First-principles data

We ran r2SCAN on ν-DyBO3 (at T = 300 K) and found that its median phonon MFP for thermal transport is 21 nm, its median group speed of heat-conducting phonon modes is 2.8 km/s and its median phonon lifetime (heat-carrying modes) is 6.5 ps.

When TaON (C2/m) (at 600 K) is calculated with r2SCAN, the median phonon MFP for thermal transport is 18 nm, the median group speed of heat-conducting phonon modes is 2.8 km/s and the median phonon lifetime (heat-carrying modes) is 5.2 ps.

When monoclinic ScGaAl2O6 (C2/c) (at T = 600 K) is calculated with r2SCAN, the median phonon MFP for thermal transport is 25 nm, the median group speed of heat-conducting phonon modes is 4.4 km/s and the median phonon lifetime (heat-carrying modes) is 4.9 ps.

We ran r2SCAN on zincblende Ge0.5Si0.5 (at T = 300 K) and found that its median phonon MFP for thermal transport is 890 nm, its median group speed of heat-conducting phonon modes is 3.6 km/s and its median phonon lifetime (heat-carrying modes) is 260 ps.

When monoclinic AgCrTeO6 (Cc) (at T = 600 K) is calculated with r2SCAN, the median phonon MFP for thermal transport is 13 nm, the median group speed of heat-conducting phonon modes is 2.7 km/s and the median phonon lifetime (heat-carrying modes) is 4.6 ps.

When NaNd2RuO6 (P21/c) (at 600 K) is calculated with r2SCAN, the median phonon MFP for thermal transport is 18 nm, the median group speed of heat-conducting phonon modes is 2.8 km/s and the median phonon lifetime (heat-carrying modes) is 5.0 ps.

We ran r2SCAN on tetragonal ZnBeSe2 (I-42d) (at T = 300 K) and found that its median phonon MFP for thermal transport is 170 nm, its median group speed of heat-conducting phonon modes is 2.6 km/s and its median phonon lifetime (heat-carrying modes) is 61 ps.

When rhombohedral MgMnO3 (R-3) (at T = 300 K) is calculated with r2SCAN+U, the median phonon MFP for thermal transport is 59 nm, the median group speed of heat-conducting phonon modes is 4.6 km/s and the median phonon lifetime (heat-carrying modes) is 12 ps.

When FeTaTe3 (P21/m) (at 600 K) is calculated with r2SCAN+rVV10, the median phonon MFP for thermal transport is 22 nm, the median group speed of heat-conducting phonon modes is 1.6 km/s and the median phonon lifetime (heat-carrying modes) is 13 ps.

When Sr2ScAlO5 (Cmc21) (at 600 K) is calculated with r2SCAN, the median phonon MFP for thermal transport is 7.7 nm, the median group speed of heat-conducting phonon modes is 2.8 km/s and the median phonon lifetime (heat-carrying modes) is 2.7 ps.

When YAuO3 (P21/m) (at 300 K) is calculated with r2SCAN, the median phonon MFP for thermal transport is 45 nm, the median group speed of heat-conducting phonon modes is 2.8 km/s and the median phonon lifetime (heat-carrying modes) is 16 ps.

We ran r2SCAN on orthorhombic CuAlTiS4 (Imma) (at T = 300 K) and found that its median phonon MFP for thermal transport is 87 nm, its median group speed of heat-conducting phonon modes is 3.5 km/s and its median phonon lifetime (heat-carrying modes) is 20 ps.